Cu (Fm-3m), Y on Cu's site at the 1/2⟨110⟩ 60° dislocation, Burgers vector 1/2⟨110⟩, line along ⟨110⟩, glide plane (111), one defect per 7.6 Å of line by RPBE on PBEsol geometries (remark: the same calculation in r2SCAN missed its lab check) -> defect–dislocation binding energy, positive for attraction 0.73 eV
bare NiSi (010) substrate (Pnma axes, b < a, c), surface Ni atom (bonded to 6 Si, and to Si of the adsorbate; 1.3 Å below the adsorbate-free surface's top heavy atom) beside reacted SiH2 (split into SiH (on Ni and Si) and H (on Ni)), at a coverage of 0.89/nm² by PBEsol ΔSCF on r2SCAN+rVV10 geometries (remark: its lab check passed, but had no case like this; the thin slab distorts; the surface is metastable, as it has a lower form; other products may be lower) -> nickel 2p3/2 core-electron binding energy shift (ΔCEBE) from the same level in the substrate -0.31 eV
gaseous tris(dimethylamido)aluminium (Al(NMe2)3), C atom (bonded to 3 H and N; one of 6 alike), isolated gas-phase molecule by r2SCAN on r2SCAN+rVV10 geometries -> Bader charge on C in the ground state 0.37 e, Q_Bader of C (final state, incl. core-hole charge) -0.73 e
second transition state in the aqueous cleavage of the Si-H bond of Si(SiH3)(PH2)(OH)-H (a cluster model of silicon with phosphorus) by water, 3 further explicit waters, in pure water, associative path; at this point: Si-H breaks and H transfer by ωB97M-V/SMD//B3LYP-D4 -> WBI of the Si–H bond to the leaving group 0.38, IAO atomic charge at the Si centre 1.09 e, IAO charge on the leaving H -0.31 e
the reaction CH2OH* → HCHO* + H* on Si-terminated NiSi2(111) by r2SCAN+rVV10//rev-vdW-DF2 (remark: not checked against measurements) -> reaction energy with each species adsorbed separately -0.24 eV
Br-loss channel forming SiHCl2⁻ in DEA to gaseous SiHCl2Br by PBE0-D3(BJ)//ωB97X-D3(BJ) (remark: not checked against measurements) -> thermochemical threshold at 0 K 1.67 eV
amorphous Al2O3 surface at a coverage of 7.2 F atoms per nm², surface Al atom (bonded to F and 4 O, and to O of the adsorbate; 1.7 Å below the adsorbate-free surface's top heavy atom) beside intact adsorbed iPrOH, at a coverage of 0.90/nm² by r2SCAN ΔSCF on r2SCAN+rVV10 geometries (remark: its lab check passed, but had no case like this; one small patch, and a learned potential made the glass; the surface is metastable, as it has a lower form; its calibration, in a metal, may not carry over) -> Al 2p3/2 XPS binding energy referred to the vacuum level of the surface before adsorption and calibrated to a single measured peak 81.84 eV
F/NH-terminated β-Si3N4(0001) (6.0 F/nm², 6.0 NH/nm²), etch step (*N)SiF3 + CHF3(g) → *N(CHF2) + SiF4(g) (CHF3 breaking the last Si-N back bond; once the site has reacted with 2 HF), in-plane supercell area: 1.50 nm2 by transition-state theory on RPBE//r2SCAN+rVV10 (remark: r2SCAN+rVV10 missed its lab check on barriers; a lower path may exist) -> base-10 logarithm of the forward rate per unoccupied site in s⁻¹, from the gas at 1 Torr, 25 °C -61.1, base-10 logarithm of the forward rate per unoccupied site in s⁻¹, from the gas at 1 Torr, 250 °C -34.5, base-10 logarithm of the forward rate per unoccupied site in s⁻¹, from the gas at 1 Torr, 600 °C -20.2
diamond cubic Si (Fd-3m), C on Si's site next to interstitial C, charge 0, spin 1, about D2d symmetry, nucleus: Si with 4 Si at 2.35 Å, 3.43 Å from the atom with the most spin, mean of 8 alike by HSE06 (remark: the isotropic part lacks core polarization) -> ²⁹Si A-tensor principal component of least magnitude -15.4 MHz, middle principal silicon-29 HFC value by magnitude -15.8 MHz, ²⁹Si A-tensor eigenvalue of greatest magnitude -22.3 MHz
monoclinic Hf0.75Zr0.25O2, space group P21/c, doped with gallium (6.25% of cation sites) and containing 1.56% compensating oxygen vacancies, 0 GPa, Hf23Zr7Ga2O63 quasirandom supercell, single configuration by HSE06 (remark: not checked against measurements) -> mean electronic dielectric constant 4.27
N vacancy close to the GaN(1-100)/SiO2 interface, depth in GaN = 0.6 Å relative to interface 2, first-shell neighbours 3×Ga, 1×Si by HSE06 (remark: one site in one model; the defect moves or rebonds away from this site; this method missed its lab check) -> disproportionation energy U_eff for 2 D^q → D^(q+1) + D^(q−1), q = 0 -0.16 eV
acid dissociation [Al(SO4)(H2O)5]⁺ ⇌ [Al(SO4)(OH)(H2O)4] + H⁺ in water, ligand, in any protonation state: sulfate by ωB97M-V/C-PCM//B3LYP-D4 with no outer waters and a literature proton hydration energy (remark: the same calculation in ωB97M-V/SMD missed its lab check) -> acidity constant pK_a at 25 °C -4.1
silicon dangling bond back-bonded to three nitrogen atoms near the interface of Si3N4 on polar GaN faces, 5.1 Å deep in a-Si3N4 on N-face GaN (000-1), interface 2 by HSE06 (remark: one site in one model; the glass itself may hold the carrier; this method missed its lab check) -> position of the vertical 0 → -1 level above the top of the valence band of GaN 3.97 eV, E_relax after vertical transition (0 → -1) 1.05 eV, position of the vertical -1 → 0 level above the top of the valence band of GaN 1.83 eV, E_relax after vertical transition (-1 → 0) 1.09 eV, mass-weighted displacement ΔQ between charge states 0 and -1 1.8 amu^½ Å
BaOs2P2 (I4/mmm), DFT-r2SCAN optimised crystal structure by r2SCAN with spin–orbit coupling + Boltzmann transport with a constant mean free path (remark: not checked against measurements) -> orbital contribution to the transverse MR ratio (3-axis avg., B·λ = 100 T·nm) 0.43 %, orbital contribution to the transverse MR ratio (3-axis avg., B·λ = 1000 T·nm) 29 %, longitudinal orbital MR (three-axis average, field × mean free path = 100 T nm) 0.098 %, longitudinal orbital MR (three-axis average, field × mean free path = 1000 T nm) 4.0 %
Mg,O-codoped wurtzite Al0.67Sc0.33N with 2.08% of the cation sites occupied by Mg and 2.08% of the anion sites by O, fully relaxed, one Al31Sc16MgN47O SQS, uniform switching through the layered hexagonal (P6_3/mmc) structure by LDA (remark: not checked against measurements) -> switching barrier Eb 43.9 meV per formula unit, total energy change on polarization reversal with the dopant configuration frozen 4.7 meV per formula unit
N dopant at the O site of amorphous Ga-Zn-O with cation ratio Ga:Zn = 1:2, at an O site with original Zn–O bond lengths of 1.90, 1.92, 1.95 and 2.04 Å by HISS (remark: a learned potential made the glass; not checked against measurements, and a related check on crystals missed; a single hole may be bound too weakly; one site in one model) -> transition level ε(+1/0) measured down from the CBM 2.00 eV, transition level ε(0/−1) measured down from the CBM 1.49 eV, transition level ε(+1/0) measured from the VBM 1.81 eV, transition level ε(0/−1) measured from the VBM 2.32 eV
NbSi2 (P6222), off-center H on Si's site by r2SCAN + defect scattering theory (remark: not checked against measurements; another form has nearly the same energy) -> isotropic average of the dilute-limit defect resistivity per at.% 41.1 μΩ cm per at.%, residual resistivity increase per at.% of defects along [100], dilute limit 50.0 μΩ cm per at.%, c-axis residual resistivity per atomic percent in the dilute limit 23.2 μΩ cm per at.%
In2O3 (Ia-3) doped on In sites at an atomic ratio Ta/(Ta + In) = 6.25% (1.9×10²¹ cm⁻³), periodic array of neutral dopants, site beside 6 O, at the undoped r2SCAN lattice, site symmetry 2 by r2SCAN (remark: not checked against measurements; another form is close in energy, and other methods may prefer it) -> mean radius R1 of the first coordination shell of Ta 2.020 Å, shortest nearest-neighbour bond length at the tantalum atom 1.957 Å, length of the longest bond between tantalum and its nearest neighbours 2.139 Å, Ta displacement from the substitutional site 0.04 Å, mean undoped-host bond length at the substitution site 2.189 Å, mean stress-free linear lattice strain 0.444 %
gas-phase dissociative ionization e⁻ + AlPhCl2 → AlCl2⁺ + Ph + 2 e⁻ by PBE0-D3(BJ)//ωB97X-D3(BJ) (remark: not checked against measurements) -> thermochemical threshold at 0 K 11.80 eV
gas-phase ion-pair formation e⁻ + GaMe(SMe) → Ga(SMe)⁺ + CH3⁻ + e⁻ by B2GP-PLYP-D3(BJ)//ωB97X-D3(BJ) (remark: not checked against measurements) -> thermochemical threshold at 0 K 9.44 eV
Ru(0001) with 1.0×10¹⁴ F/cm² on its terrace, etch step *RuO + *F → RuOF(g) (the Ru is an adatom, and takes F from the terrace), in-plane supercell area: 1.01 nm2 by r2SCAN+rVV10 (remark: not checked against measurements; a higher saddle may lie on the way; the saddle may be that of another motion) -> kinetic barrier 0.41 eV
isolated neutral P–La diatomic system, energies in the center-of-mass system, classical scattering by the repulsive branch of the lowest state identified by scalar-relativistic r2SCAN (remark: not checked against measurements) -> diffusion cross section at 100 eV 4.58 Å², diffusion cross section at 300 eV 2.70 Å², diffusion cross section at 1000 eV 1.32 Å², diffusion cross section at 3000 eV 0.632 Å²
gaseous RuF2(OH), name: difluoro(hydroxo)ruthenium by binary-encounter-Bethe (BEB) theory on Hartree-Fock orbitals with an ωB97M-V threshold (remark: not checked against measurements; Hartree-Fock's electronic state may differ from DFT's) -> 100 eV total electron ionisation (EI) cross-section 7.93 Å², 200 eV total electron ionisation (EI) cross-section 7.16 Å², 500 eV total electron ionisation (EI) cross-section 4.68 Å², 1000 eV total electron ionisation (EI) cross-section 2.97 Å²
amorphous SiO2 with 4.1 OH per nm², band of the O-H stretch of hydrogen-bonded OH bonded to Si (the lower in wavenumber of 2 such; one mode per cell) at the reacting site before the step O-SiHCl2* + H2O → O-SiHCl(OH)* + HCl (earlier: SiHCl3 binds at O-H and loses Cl as HCl), 1.5 nm² cell by PBEsol (remark: not checked against measurements; one small patch, and a learned potential made the glass) -> absolute IR intensity A per cell (E-field perpendicular to the surface) 0.0 km/mol